Calculated properties

* TaNb3PN3 (Pm), O substituting for N (site 2 of 3), 1 in 12: r2SCAN+rVV10 density of electronic states g(E) within roughly 0.4 eV on either side of the Fermi level 0.135 states/eV per atom
* tantalum niobium nitride (TaNbN2) (P31m), neutral v_Nb (6-fold site), 36-site supercell, all Δμ = 0 relative to the elemental phases: GGA-PBE energy of formation 3.84 eV
* CdZn5S3Se3 (P3m1): GGA-PBEsol (remark: doubtful) static εr 10.1
* ZrHf2S4Te2, neutral Zr_Hf in a sheet, supercell of 36 atoms: r²SCAN electron affinity 5.04 eV
* Ag (Fm-3m), neutral Ag vacancy, 27-atom cell: WC (remark: doubtful) density of electronic states g(E) within roughly 0.4 eV on either side of the Fermi level 0.332 states/eV per atom
* BiSbSeTe2 (C2/m), two-dimensional structure, N = 2 layers: r2SCAN+rVV10 electron affinity 4.44 eV
* barium strontium platinum antimonide (BaSrPt2Sb6) (Amm2): GGA-PBEsol density of electronic states g(E) within roughly 0.4 eV on either side of the Fermi level 0.489 states/eV per atom
* Ba2N (R-3m), (11-20) surface, 7.8 Å film: GGA-PBEsol workfunction 2.00 eV
* Ag4ClI3 (P3m1), neutral v_Ag (site 1 of 4), supercell of 32 atoms: PBE+D3(BJ) average outward relaxation of the first-neighbor shell around the defect -0.123 Å, maximum host-atom displacement Δr_max 0.219 Å
* Mo4S3Se4Te (Pm), neutral v_S (site 3 of 3), 24-site supercell, all Δμ = 0 relative to the elemental phases: PBE+D3(BJ) energy of formation 3.61 eV
* GeSiN2O (Cm), neutral Si vacancy, 30-atom cell, from the pure elements: GGA-PBEsol energy of formation 12.95 eV
* ScGe2NbO8 (I-4), neutral v_O (site 2 of 2), supercell of 24 atoms: GGA-PBEsol calculated largest energy gap near the Fermi level 1.925 eV, calculated HOMO-LUMO gap 1.925 eV
* PdHg intermetallic, thin film exposing the (110) face, thickness ≈ 11 Å, In substituted for the outermost Hg: WC (remark: doubtful) density of electronic states g(E) within roughly 0.2 eV on either side of the Fermi level 0.367 states/eV per atom
* GeSi5N8 (Pm), neutral Si vacancy (site 4 of 5), 28-atom cell: r²SCAN total magnetization of the cell 4 μB, largest atomic spin magnetic moment 0.675 μB
* (1 0 0)-oriented SnPbOF2 surface (Pmmn), 11.9 Å slab: GGA-PBEsol surface energy σ 0.29 J/m²
* BC2N (Pmm2), S_B, 1 out of 8: GGA-PBEsol length of lattice vector a 2.561 Å, b-axis lattice constant 2.576 Å, cell parameter along the c axis 3.751 Å, mean dopant-site bond length (CN = 4) 1.882 Å, lattice volume change on a per-atom basis 5.989 %
* Sr4InBi intermetallic (P4mm): r²SCAN length of lattice vector a 5.269 Å, cell parameter along the c axis 8.872 Å, ρ 4.545 g/cm³, avg. NN distance rNN 3.389 Å, avg. distance from Sr to its 12 NNs 3.930 Å
* ZrSSe (Imma), (110) surface, 8.0 Å film: GGA-PBE IP 5.62 eV
* (1 1 1)-oriented fcc Cd surface, 12.6 Å slab: GGA-PBE (remark: doubtful: it includes the strain energy of another functional's geometry) surface energy σ 0.19 J/m² [experimental value: Cd (phase not stated): mean surface energy 0.675 J/m² (563 to 573 K)]
* InAl2AsSb2 (Cm), (010) surface, 8.7 Å film: HSE06+D3(BJ) electron affinity 3.74 eV
* BiSb3S3Te3, Sn_Sb (site 2 of 3) in a sheet, 1 out of 6: LAK (remark: doubtful) workfunction 4.93 eV
* CdO (Fm-3m), (110) surface, 10.1 Å film: GGA-PBE workfunction 4.95 eV
* (0 0 1)-oriented GeSiO4 surface (P21), 7.1 Å slab: optB88-vdW electron affinity 5.56 eV
* indium gallium aluminum antimonide (In2GaAlSb4) (Cm), (0 1 0) surface, 4.5 Å slab: GGA-PBE electron affinity 3.79 eV